First-principles data

[evGW0 from r2SCAN] BiScO4 in P2/c: minimum direct band gap (evGW0) = 2.96 eV
[evGW0 from r2SCAN] MgZnGe2As4 in I-4: minimum direct band gap (evGW0) = 1.39 eV
[evGW0 from r2SCAN] YMoB4 in Pbam, No. 55: minimum direct band gap (evGW0) = 0.49 eV [expt.: band gap 0.28 eV (resistivity vs temperature)]
[evGW0 from r2SCAN] NaAs in P21/c: minimum direct band gap (evGW0) = 1.64 eV
[evGW0 from r2SCAN] ordered In0.75Ga1.25O3 in Ia-3d, No. 230: minimum direct band gap (evGW0) = 4.03 eV
[evGW0 from r2SCAN] magnesium germanium diarsenide in I-42d, No. 122: minimum direct band gap (evGW0) = 1.79 eV
[evGW0 from r2SCAN] SrAs2O6 in P-31m: minimum direct band gap (evGW0) = 7.28 eV
[evGW0 from r2SCAN] Sr2Sc2(B2O5)(BO3)2 in P-1: minimum direct band gap (evGW0) = 8.38 eV
[evGW0 from r2SCAN] SrSnO2 in Pmmn: minimum direct band gap (evGW0) = 2.63 eV
[evGW0 from r2SCAN] cubic indium monophosphide in F-43m, No. 216: minimum direct band gap (evGW0) = 1.51 eV [expt.: band gap 1.34 eV (zincblende, 300 K, direct)]
[evGW0 from r2SCAN] CaMgZnAs2 in P3m1, No. 156: minimum direct band gap (evGW0) = 1.86 eV
[evGW0 from r2SCAN] As2S5 in P21/c: minimum direct band gap (evGW0) = 3.72 eV
[evGW0 from r2SCAN] Sc4C3 in I-43d: minimum direct band gap (evGW0) = 1.09 eV